First-principles data

Crystal; Space group; Method; Remark; Energy of mixing from Ag2CdGeSeTe3 and Ag2CdGeSTe3 in the Ama2 structure [meV/atom]
Ag4Cd2Ge2SeSTe6; Pm; HSE06; doubtful: it includes the strain energy of another functional's geometry; -0.376